Simulation summary

formula; symmetry; case; method; result
ZrTa2CN2; I4mm, no. 107; -; rMS-RPBEl; density of states within about 0.2 eV of the Fermi level 0.289 states/eV per atom
VSe2; R3m, no. 160; at 3 GPa; r2SCAN+D3(BJ); "density of states within about 0.2 eV of the Fermi level 0.205 states/eV per atom; mean Fermi velocity 1.696 10⁵ m/s; spin polarisation near the Fermi level -51.92 %; largest spin moment on one atom 1.053 μB"
Y2N; R-3m, no. 166; -; HSE06; "density of states within about 0.2 eV of the Fermi level 0.543 states/eV per atom; mean Fermi velocity 4.148 10⁵ m/s"
Mo5Ru; P4/mmm, no. 123; -; HSE03; density of states within about 0.2 eV of the Fermi level 0.821 states/eV per atom
Ca2RhAgN; P4/mmm; -; PBEsol; "density of states within about 0.2 eV of the Fermi level 0.415 states/eV per atom; shear modulus (Hill average) 44.27 GPa; Young's modulus (Hill average) 112.8 GPa; elastic constant C11 129.4 GPa; elastic constant C12 22.03 GPa; elastic constant C13 48.99 GPa"
ordered PtSi0.75Ge0.25; Pm, no. 6; -2% uniaxial strain along [001]; vdW-DF-cx; density of states within about 0.2 eV of the Fermi level 0.239 states/eV per atom
Mg4Pd3In; P4/mmm, no. 123; -; r2SCAN; density of states within about 0.2 eV of the Fermi level 0.338 states/eV per atom
CoB; Cmcm; +2.25% shear strain between [010] and [100]; PBEsol; "density of states within about 0.2 eV of the Fermi level 0.350 states/eV per atom; mean Fermi velocity 3.226 10⁵ m/s; energy relative to the unstrained cell 1.902 meV/atom; shear stress 3.585 GPa"